DFT results

As1 Ca1 Mg2 P1 in P3m1, #156 was studied in WC, where its harmonic mean of the directional hole effective masses equals 0.290 m0.
Within PBEsol, Hf1 O6 Si2 in Cm, #8 is found to have a harmonic mean of the directional hole effective masses of 1.744 m0, a Voigt–Reuss–Hill shear modulus of 87.95 GPa, a VRH-averaged elastic modulus E of 228.7 GPa, a νH of 0.300 and a longitudinal sound velocity vl (polycrystalline) of 7.014 km/s.
Within r²SCAN+rVV10, copper gold vanadium oxide (CuAuV₂O₆) in R3, #146 (remark: doubtful: it relaxed to a cell whose proportions differ from the given one's by over 8%) is found to have a harmonic mean of the directional hole effective masses of 2.533 m0 and an alloy formation enthalpy from the R3̄ parent compounds CuVO₃ and AuVO₃ of 42.41 meV atom⁻¹.
calcium tin telluride (CaSnTe₂) in R3̄m, #166 was studied in r2SCAN, where its harmonic mean of the directional hole effective masses equals 0.242 m0.
Ca2In4SO7 in R3m was studied in r2SCAN, where its harmonic mean of the directional hole effective masses equals 0.975 m0, its highest Γ-point phonon frequency of the simulation cell equals 571.7 cm-1 and its alloy formation enthalpy from the Fd3̄m parent compounds CaIn₂O₄ and CaIn₂S₄ equals 47.28 meV atom⁻¹.
Ba1 Se2 Te1 in Cc, #9 was studied in r2SCAN (remark: doubtful: it relaxed to a cell whose proportions differ from the given one's by over 8%), where its harmonic mean of the directional hole effective masses equals 0.823 m0, its Voigt–Reuss–Hill shear modulus equals 8.35 GPa, its VRH-averaged elastic modulus E equals 21.88 GPa, its νH equals 0.311 and its longitudinal sound velocity vl (polycrystalline) equals 2.575 km/s.
Within r²SCAN+D3(BJ), Ga1 In3 S2 Se1 Te1 in Cm, #8 is found to have a harmonic mean of the directional hole effective masses of 0.288 m0, a highest Γ-point phonon frequency of the simulation cell of 310.8 cm-1 and an alloy formation enthalpy from the Cm parent compounds Ga₄TeSeS₂ and In₄TeSeS₂ of -0.196 meV atom⁻¹.
CaMgAgAlS4 in I-4 was studied in r²SCAN+D3(BJ), where its harmonic mean of the directional hole effective masses equals 1.837 m0, its highest Γ-point phonon frequency of the simulation cell equals 434.3 cm-1 and its alloy formation enthalpy from the I4̄2m parent compounds Mg₂AgAlS₄ and Ca₂AgAlS₄ equals -4.527 meV atom⁻¹.
Within r2SCAN, Ba2 Cs1 I1 O6 in R3, #146 (remark: doubtful) is found to have a harmonic mean of the directional hole effective masses of 3.246 m0.
thallium tin zinc telluride (Tl₂SnZn₂Te₄) in C2/m, #12 was studied in r2SCAN, where its harmonic mean of the directional hole effective masses equals 0.347 m0.
Within LMBJ, Ge1 O8 Si2 Sn1 in Cmmm, #65 is found to have a harmonic mean of the directional hole effective masses of 1.624 m0.
In4SeS5 in Cm was studied in optB88-vdW, where its harmonic mean of the directional hole effective masses equals 1.025 m0.
Within PBEsol, As4 B5 N1 in Imm2, #44 (remark: doubtful: the gap is so narrow that the bands may be inverted) is found to have a harmonic mean of the directional hole effective masses of 0.244 m0.
ordered CaI₀.₅Cl₁.₅ in Cm, #8 was studied in r²SCAN+D3(BJ) (remark: doubtful), where its harmonic mean of the directional hole effective masses equals 1.101 m0.
Within HISS, Mg4 Mn1 Se2 Te3 in Imm2, #44 (remark: not the ground state; doubtful) is found to have a harmonic mean of the directional hole effective masses of 0.546 m0.
Cd3AsBr2Cl in Pm was studied in PBEsol, where its harmonic mean of the directional hole effective masses equals 0.221 m0, its Voigt–Reuss–Hill shear modulus equals 6.09 GPa, its VRH-averaged elastic modulus E equals 16.19 GPa, its νH equals 0.330 and its longitudinal sound velocity vl (polycrystalline) equals 2.368 km/s.